Calculated properties

Q: What does mBEEF give for CsRbPdH4 (P-4n2)?
A: The CBM effective mass is 1.07 m_0.

Task: estimate the r2SCAN meta-GGA result for Na2UF6 (P-3).
Answer: largest local magnetic moment (spin contribution) 1.677 Bohr magnetons

Task: estimate the mBEEF result for neutral Ga_Rh in Rh2Ga5 (P-1) (28-atom cell).
Answer: N(E) within ~0.4 eV of E_F 0.275 states/eV per atom

Task: estimate the AM05 result for the (0001) surface of Ag3Te (P63/mmc) (9.5 Å film).
Answer: N(E) within ~0.2 eV of E_F 0.238 states/eV per atom

Task: estimate the r²SCAN+SOC result for HfW3C4 (C2/m) (remark: doubtful: it includes the strain energy of another functional's geometry).
Answer: heat of formation -0.15 eV/atom

Q: What does r2SCAN meta-GGA give for a (11-20) surface slab of BaNiF6 (about 11 Å thick, with Cl for the outermost F)?
A: The N(E) within ~0.2 eV of E_F is 0.199 states/eV per atom, the DOS spin polarization near E_F is 71.15 % and the largest local magnetic moment (spin contribution) is 1.223 Bohr magnetons.

Q: What does DFT (PBEsol) give for CsRbCaCl4 (I4mm) (remark: without LO-TO splitting)?
A: The highest Γ-point phonon frequency is 295 cm^-1.

Task: estimate the r2SCAN meta-GGA result for the (110) surface of La2Ni (C2/m) (14.0 Å film).
Answer: N(E) within ~0.2 eV of E_F 1.211 states/eV per atom

Task: estimate the DFT (PBEsol) result for the (110) surface of Sc2NiIn2Sn4 (Cmmm) (12.4 Å film).
Answer: N(E) within ~0.2 eV of E_F 0.535 states/eV per atom

Q: What does DFT (PBEsol) give for the (11-20) surface of CoAg3Cu2 (P3m1) (4.1 Å film)?
A: The net magnetic moment μ is 0.30 μ_B/atom.

Q: What does mTASK give for Fe2CoPt3 (P4/mmm)?
A: The N(E) within ~0.4 eV of E_F is 0.619 states/eV per atom, the DOS spin polarization near E_F is -62.16 % and the largest local magnetic moment (spin contribution) is 3.437 Bohr magnetons.

Q: What does DFT (PBEsol) give for the (001) surface of LiRuO3 (Pnma) (7.5 Å film)?
A: The γ_surf is 1.15 J/m^2.